C6H2PO2F5 (P2_1, no. 4) was studied in r2SCAN+rVV10, where its formation energy equals -0.96 eV per atom.
Within DFT (r2SCAN), AlGa3Sc6 (P2_1/m, no. 11) is found to have a formation energy of -0.50 eV per atom.
F6HfKLi (P-31c, no. 163) was studied in DFT (r2SCAN), where its formation energy equals -3.68 eV per atom.
Within DFT (r2SCAN), SrRuZnGa2 (P4/mmm) is found to have a formation energy of -0.41 eV per atom.
Ba6N3ClF2 (P-3m1) was studied in r2SCAN+rVV10, where its formation energy equals -1.90 eV per atom.
Fr2PtS2 (Immm, no. 71) was studied in r2SCAN+rVV10, where its formation energy equals -1.05 eV per atom.
CuGeSr (I4_1md, no. 109) was studied in DFT (r2SCAN), where its formation energy equals -0.45 eV per atom.
Within DFT (r2SCAN), NbNiPTa (P2_1/m, no. 11) is found to have a formation energy of -0.77 eV per atom.
Rb2SSeTeTi (C2/m, no. 12) was studied in r2SCAN+rVV10, where its formation energy equals -1.37 eV per atom.
HfIrNiZn (I-4m2, no. 119) was studied in DFT (r2SCAN), where its formation energy equals -0.62 eV per atom.
Within r2SCAN+rVV10, Er2K3Se6Y (C2/m, no. 12) is found to have a formation energy of -2.05 eV per atom.
Within r2SCAN+rVV10, BaCaI6In2 (R3, no. 146) is found to have a formation energy of -1.30 eV per atom.
Within DFT (r2SCAN), Au6Mg2Sn (C2/m, no. 12) is found to have a formation energy of -0.31 eV per atom.
Within DFT (r2SCAN), BK2LiO8P2 (P2_1/c, no. 14) is found to have a formation energy of -2.53 eV per atom.
Within DFT (r2SCAN), Hf2Nb2Zn (I4/mmm) is found to have a formation energy of -0.11 eV per atom.
Within r2SCAN+rVV10, AuRbSe2 (Cmcm, no. 63) is found to have a formation energy of -0.61 eV per atom.
Within r2SCAN+U, weberite-type Ag2F7InNi is found to have a formation energy of -2.09 eV per atom.
Within DFT (r2SCAN), Mg4Au5Ge (P4/mmm) is found to have a formation energy of -0.44 eV per atom.
Al4Ca3Cu (Pmmn, no. 59) was studied in DFT (r2SCAN), where its formation energy equals -0.28 eV per atom.
BiLiMo2O8 (I-4, no. 82) was studied in DFT (r2SCAN), where its formation energy equals -2.02 eV per atom.
C12H32N2O9 (C2, no. 5) was studied in r2SCAN+rVV10, where its formation energy equals -0.45 eV per atom.
AuRhSc2 (P4/mmm, no. 123) was studied in DFT (r2SCAN), where its formation energy equals -0.94 eV per atom.
Within DFT (r2SCAN), Ca3Cu2 (P4/mbm, no. 127) is found to have a formation energy of -0.05 eV per atom.
BaZn3Al3 (P21/m) was studied in DFT (r2SCAN), where its formation energy equals -0.16 eV per atom.